SiO2 in Ibam (-3.6% biaxial strain in the (010) plane) was studied in DFT-r2SCAN, where its lowest optical phonon at the zone centre (negative if imaginary) equals -82.41 cm⁻¹, its mean electronic relative permittivity equals 2.416 and its long-wavelength refractive index (mean over directions) equals 1.554. When unstrained SiO2 (amorphous) is measured, the electronic permittivity is 2.25. When unstrained SiO2 (quartz, P3121) is measured, the refractive index is 1.54 (at 633 nm).

AlScIn2N4 in C2/m was studied in DFT-PBEsol, where its bulk modulus equals 200 GPa.

lanthanum rhodium phosphide (LaRh2P2) in I4/mmm, no. 139 was studied in HSEsol, where its density of states within about 0.2 eV of the Fermi level equals 0.555 states/eV per atom.

Within DFT-PBEsol, SrPtZn intermetallic in P4/nmm, no. 129 is found to have an energy of formation of -0.64 eV/atom.

Within DFT-PBEsol, HfZrGa intermetallic in P4/nmm, no. 129 is found to have an energy of formation of -0.40 eV/atom.

Within DFT-HSE06, MAX-phase V2CGe is found to have a density of states within about 0.2 eV of the Fermi level of 0.358 states/eV per atom.

Within DFT (LDA), Al4AsP3 in P3m1 is found to have an elastic constant C13 of 42.05 GPa, an elastic constant C33 of 174.1 GPa, an elastic constant C44 of 37.21 GPa, a Poisson's ratio (Hill average) of 0.271, a Vickers hardness (empirical estimate) of 6.937 GPa and a longitudinal speed of sound in a polycrystal of 7.243 km/s.

Within r²SCAN0, Sb2S3 in Fdd2 is found to have a calculated smallest direct gap of 3.141 eV. When Sb2S3 (Pnma) is measured, the smallest direct gap is 1.72 eV (single crystal, optical absorption).

Within AK13, Mg2Zn3S4Se in R3m, no. 160 is found to have a mean electron mass of 0.37 m_e.

titanium selenide (Ti3Se2) in I4/mmm, no. 139 was studied in LAK, where its density of states within about 0.2 eV of the Fermi level equals 0.402 states/eV per atom.

Within DFT-PBEsol, Ti2Cu3Ag intermetallic in P-6m2, no. 187 is found to have a volume of 13.7 Å³/atom.

Within DFT-HSE06, potassium indium chloride (K3InCl6) in R-3, no. 148 is found to have an energy of formation of -1.79 eV/atom.

Within DFT-HSE06, cesium silver gold iodide (Cs6AgAu3I2) in I4mm, no. 107 (remark: doubtful: it includes the strain energy of another functional's geometry) is found to have an energy of mixing from Cs3Au2I and Cs3Ag2I in the P4/mmm structure of 1.761 meV/atom.

Within PET-MAD-S 1.6 (machine-learned potential), Li2CdSiSe4 in I-4 (remark: without LO-TO splitting) is found to have a top optical phonon of 404 cm-1.

vanadium platinum silicide (V6PtSi) in Pm-3, no. 200 was studied in DFT-PBEsol, where its shear modulus (Hill average) equals 109.0 GPa, its Young's modulus (Hill average) equals 281.6 GPa, its elastic constant C11 equals 392.4 GPa, its elastic constant C12 equals 141.4 GPa, its elastic constant C44 equals 99.22 GPa and its Poisson's ratio (Hill average) equals 0.291.

Within DFT (LDA), Al5N2SbP2 in Cm (remark: doubtful: it includes the strain energy of another functional's geometry) is found to have an energy of formation of -0.71 eV/atom.